First-principles data

| formula | symmetry | method | result |
|---|---|---|---|
| AuAsF6 | C2/c | DFT-r2SCAN | effective mass of electrons at an angle of 7° to [10−1] 0.55 m₀; effective mass of electrons at an angle of 8° to [101] 0.98 m₀; electron effective mass along [010] 1.1 m₀ |
| Sr3NiRu2O9 | P-3m1 | r²SCAN+U | m_e* in the ab plane 4.5 m₀ |